Calculated properties

chalcopyrite magnesium silicon nitride, +4.5% strain applied along the [110] axis
functional: PET-OMat-S (machine-learned potential)
strain energy: 12.60 meV/atom
applied uniaxial stress (σ > 0 for tension): 8.048 GPa

Ni3Sn (space group I4/mmm), -3% biaxial strain in the (110) plane
functional: HISS
remark: without LO-TO splitting
top zone-centre optical mode: 278 cm^-1

Ca4ZnCd3Si4 (space group Imm2)
functional: DFT (PBEsol)
D(E) averaged from about 0.4 eV below to about 0.4 eV above EF: 0.227 states/eV per atom
highest Γ-point phonon frequency of the simulation cell: 323.1 cm^-1

Al3InS4Se2 (space group Cm)
functional: hybrid DFT (HSE06)
remark: without LO-TO splitting
top zone-centre optical mode: 487 cm^-1

Ruddlesden-Popper Ba2SnO4 (space group I4/mmm), +2% uniaxial strain along [110]
functional: MACE-MPA-0 (machine-learned potential)
strain energy: 2.695 meV/atom
applied uniaxial stress (σ > 0 for tension): 2.492 GPa

strontium scandium arsenide (SrScAs) (space group P4/nmm, no. 129)
functional: DFT (PBEsol)
ρ0λ within the basal plane: 43.36 10⁻¹⁶ Ω m²
(ρλ)_c: 27.97 10⁻¹⁶ Ω m²
νH: 0.143
longitudinal sound velocity vl (polycrystalline): 3.555 km/s
transverse wave speed cT in a polycrystalline solid: 2.295 km/s
Debye characteristic temperature from elastic data: 247.3 K

Pd-Al compound Pd₃Al (space group P6₃/mmc, no. 194)
functional: DFT (PBEsol)
remark: without LO-TO splitting
top zone-centre optical mode: 259 cm^-1

Z-phase TaCrN, (001) in-plane biaxial strain of +0.75%
functional: AM05
D(E) averaged from about 0.2 eV below to about 0.2 eV above EF: 0.369 states/eV per atom
strain energy: 2.999 meV/atom
mean in-plane stress (negative in compression): 5.756 GPa